First-principles data

surface reaction CH3CH(CH3)NC(CH3)NC(CH2)CH2* + O* ⟶ CH3C(CH3)NC(CH3)NC(CH2)CH2* + OH* on the Cu(111) slab by RPBE//rev-vdW-DF2 => activation energy relative to the separately adsorbed reactants 0.90 eV
AlH(CH3)2Cl* + Ti(CH3)Cl2* ⟶ Al(CH3)2Cl* + TiH(CH3)Cl2* step at the Al-terminated γ-TiAl (110) slab by optB88-vdW//rev-vdW-DF2 (remark: the same calculation in rev-vdW-DF2 missed its lab check; a bond is so stretched that an adsorbate may be little more than its pieces; the saddle is only one stage's, and another may be higher; the barrier may be far too high, as the path may not begin at the reactant's lowest pose; the path may not begin at the reactant's pose; DFT didn't follow the whole path) => activation energy relative to the separately adsorbed reactants 0.26 eV
formation of Rh(CH3C(O)CHC(CH2)O)(acac)* and OH* from Rh(acac)2* and O* on Rh(111), acac: acetylacetonate by optB88-vdW//rev-vdW-DF2 (remark: the same calculation in rev-vdW-DF2 missed its lab check) => activation energy relative to the separately adsorbed reactants 0.98 eV
reaction Ir(EtCp)(cod)* + H* → Ir(cod)* + EtCpH* on Si-terminated IrSi(011) (axes b < a < c), EtCpH: 1-ethylcyclopentadiene, cod: 1,5-cyclooctadiene by rev-vdW-DF2 (remark: this method missed its lab check; the path may rise further; the barrier may be far too high, as the path may not begin at the reactant's lowest pose; only an estimate, as no saddle converged) => activation energy relative to the separately adsorbed reactants 1.89 eV
reaction between adsorbed SiH4 and adsorbed Br giving adsorbed SiH3 and adsorbed HBr on Si-terminated C49-TiSi2(021) (indexed with a < c < b) by r²SCAN+rVV10//rev-vdW-DF2 (remark: the same calculation in rev-vdW-DF2 missed its lab check; DFT didn't follow the whole path) => activation energy relative to the separately adsorbed reactants 0.90 eV
NH3* + F* → NH2* + HF* on Al-terminated θ-CuAl2(001) by rev-vdW-DF2 (remark: this method missed its lab check) => activation energy relative to the separately adsorbed reactants 1.63 eV
the reaction RuCl4* + AlH3* → AlH3Cl* + RuCl3* on Ru(0001) by rev-vdW-DF2 (remark: this method missed its lab check; the saddle is only one stage's, and another may be higher; DFT didn't follow the whole path) => activation energy relative to the separately adsorbed reactants 0.40 eV
reaction Sc(acac)2* + H* → Sc(acac)* + Hacac* on Al/Sc-terminated Al3Sc(111), Hacac: acetylacetone (enol), acac: acetylacetonate by r²SCAN+rVV10//rev-vdW-DF2 (remark: the same calculation in rev-vdW-DF2 missed its lab check; the saddle is only one stage's, and another may be higher; the barrier may be too low, as DFT didn't follow the whole path; DFT didn't follow the whole path; the saddle is mainly another motion than the bond's breaking) => activation energy relative to the separately adsorbed reactants 2.91 eV